When uranium osmium silicide (UOs2Si2) (I4/mmm) is calculated with DFT (r2SCAN), the incompressibility is 189 GPa.